{"formula": "AlBAs2", "sg": "R3m", "case": "+1.2% uniaxial strain along [1-100]", "xc": "PET-MAD-S 1.6 (machine-learned potential)", "total energy per atom referenced to zero strain [meV per atom]": 1.194, "axial stress under uniaxial loading (tensile positive) [GPa]": 1.742}
{"formula": "Zn2SSe", "sg": "P3m1", "case": "+1.6% biaxial strain in the (0001) plane", "xc": "PET-OMat-S (machine-learned potential)", "total energy per atom referenced to zero strain [meV per atom]": 4.453, "mean in-plane stress σ_∥ (positive = tensile) [GPa]": 1.956}
{"formula": "cubic TaBiBa2O6", "sg": "Fm-3m", "case": "-0.75% uniaxial strain along [001]", "xc": "PET-MAD-S 1.6+D3(BJ) (machine-learned potential)", "total energy per atom referenced to zero strain [meV per atom]": 0.745, "axial stress under uniaxial loading (tensile positive) [GPa]": -2.032}
{"formula": "wurtzite CdO", "case": "-1% biaxial strain in the (0001) plane", "xc": "DFT-PBEsol", "remark": "doubtful", "total energy per atom referenced to zero strain [meV per atom]": 0.946}